First-principles data

rhombohedral Ta3MgCu4O12 in R3, no. 146, temperature: 300, mass of: Mg, mass: 65.4 / Boltzmann equation in r²SCAN+U, with Mg's mass set to 65.4 / average phonon linewidth-to-frequency ratio at 300 K from the r2SCAN+U Boltzmann transport equation with the mass of one element modified 2.43 % / off-diagonal fraction of the phonon thermal conductivity at 300 K in an r2SCAN+U BTE calculation with the mass of one atomic species changed 13.60 % / relative contribution of four-phonon processes to the scattering of heat-carrying modes at 300 K, from the r²SCAN+U Boltzmann transport equation with the atomic mass of one element modified 8.9 % / phonon mean free path at 50% cumulative lattice thermal conductivity at 300 K (BTE, r2SCAN+U, one element's mass changed) 42.6 nm
cubic VMg3O4 in Pm-3m, no. 221, temperature: 300, mass of: V, mass: 24.3 / Boltzmann equation in r²SCAN+U, with V's mass set to 24.3 / average phonon linewidth-to-frequency ratio at 300 K from the r2SCAN+U Boltzmann transport equation with the mass of one element modified 0.60 % / off-diagonal fraction of the phonon thermal conductivity at 300 K in an r2SCAN+U BTE calculation with the mass of one atomic species changed 1.21 % / relative contribution of four-phonon processes to the scattering of heat-carrying modes at 300 K, from the r²SCAN+U Boltzmann transport equation with the atomic mass of one element modified 9.7 % / phonon mean free path at 50% cumulative lattice thermal conductivity at 300 K (BTE, r2SCAN+U, one element's mass changed) 76.8 nm
rhombohedral Pt2NiMgO6 in R3, no. 146, temperature: 300, mass of: Mg, mass: 58.7 / Boltzmann equation in r²SCAN+U, with Mg's mass set to 58.7 / average phonon linewidth-to-frequency ratio at 300 K from the r2SCAN+U Boltzmann transport equation with the mass of one element modified 0.88 % / off-diagonal fraction of the phonon thermal conductivity at 300 K in an r2SCAN+U BTE calculation with the mass of one atomic species changed 0.81 % / relative contribution of four-phonon processes to the scattering of heat-carrying modes at 300 K, from the r²SCAN+U Boltzmann transport equation with the atomic mass of one element modified 4.4 % / phonon mean free path at 50% cumulative lattice thermal conductivity at 300 K (BTE, r2SCAN+U, one element's mass changed) 103.7 nm
orthorhombic vanadium(II) oxide in Pmmn, no. 59, temperature: 300, mass of: O, mass: 4.0 / Boltzmann equation in r²SCAN+U, with O's mass set to 4 / average phonon linewidth-to-frequency ratio at 300 K from the r2SCAN+U Boltzmann transport equation with the mass of one element modified 0.70 % / off-diagonal fraction of the phonon thermal conductivity at 300 K in an r2SCAN+U BTE calculation with the mass of one atomic species changed 0.00 % / relative contribution of four-phonon processes to the scattering of heat-carrying modes at 300 K, from the r²SCAN+U Boltzmann transport equation with the atomic mass of one element modified 12.0 % / phonon mean free path at 50% cumulative lattice thermal conductivity at 300 K (BTE, r2SCAN+U, one element's mass changed) 130.8 nm